Calculated properties

hybrid DFT (HSE06) predicts that trigonal O7Tl4V2 in P-3m1 has a computed direct gap E_g^dir of 3.30 eV. hybrid DFT (HSE06) gives cubic K3S4V in I-43m a computed band gap of 2.5 eV.